compound  case  theory  remark  log k (base 10, k in s⁻¹) for the surface reaction from the adsorbed state at 250 °C
Si-CH3-terminated amorphous SiO2 (4.1 groups per nm²)  reaction MoOCl4 → MoOCl3* + Cl* (opening one of the surface's Si-O bonds), 1.45 nm² surface unit cell, gas-phase pressure of 10 Pa  transition-state theory on ωB97M-V//r2SCAN+rVV10  r2SCAN+rVV10 missed its lab check on sticking probabilities; a higher saddle may lie on the way; may include the release of crowding strain; one patch of a glass that a learned potential made; the slab may have a lower form; with estimated vibrations  -0.2